Simulation summary

Calculations on Pd2Pt6Si [Immm] with rMS-RPBEl yield a D(E) averaged from about 0.2 eV below to about 0.2 eV above EF of 1.012 states/eV per atom.
Calculations on Y4AuAsSe2 [P2/m] (+0.8% uniaxial strain along [010]) with DFT-PBEsol yield a volume of 24 Å³ per atom.